one bromine atom introduced into the amorphous TiSi structure, mean over cells, at the most stable site
functional: r2SCAN meta-GGA
remark: a most stable site has a host atom moved to another place, and a lower one may have been missed; a learned potential made the glass
bromine–host closest-approach distance: 2.53 angstrom
Nc of Br: 6